Simulation summary

Task: estimate the r2SCAN result for MnIr4 (I4/m).
Answer: D(E_F) 0.77 per eV per atom

Task: estimate the r²SCAN+rVV10 result for BiP (C2/m).
Answer: D(E_F) 0.31 per eV per atom

Task: estimate the r2SCAN result for TiCrGeC (P-3m1).
Answer: D(E_F) 0.37 per eV per atom

Task: estimate the r2SCAN result for Ti2Ni2Ga (P42/mnm).
Answer: D(E_F) 0.68 per eV per atom

Q: What does r2SCAN give for CrPdP (P-62m)?
A: The D(E_F) is 0.19 per eV per atom.

Q: What does r2SCAN give for MoNi4Ru (Cmcm)?
A: The D(E_F) is 0.70 per eV per atom.

Q: What does r2SCAN give for Ce3PrNd2N6 (C2/m)?
A: The D(E_F) is 0.52 per eV per atom.

Task: estimate the r2SCAN result for LaSc2Mg (Immm).
Answer: D(E_F) 0.88 per eV per atom

Q: What does r2SCAN give for τ-Ti3Ni20B6?
A: The D(E_F) is 0.72 per eV per atom.

Q: What does r2SCAN give for LaScNi2Sn2 (P-3m1)?
A: The D(E_F) is 0.41 per eV per atom.

Q: What does r2SCAN give for Ag2AuAl (I4/mmm)?
A: The D(E_F) is 0.25 per eV per atom.

Task: estimate the r2SCAN result for Hf3Ti2Ir3 (P63/mcm).
Answer: D(E_F) 0.91 per eV per atom

Q: What does r2SCAN give for Pt2Cu5Ge (Pbam)?
A: The D(E_F) is 0.36 per eV per atom.

Q: What does r2SCAN give for Mg5Rh4In (P4/mmm)?
A: The D(E_F) is 0.41 per eV per atom.

Task: estimate the r2SCAN result for MgRh3Ga2 (P4/mmm).
Answer: D(E_F) 0.21 per eV per atom

Task: estimate the r2SCAN result for BaAg4 (Fmmm).
Answer: D(E_F) 0.23 per eV per atom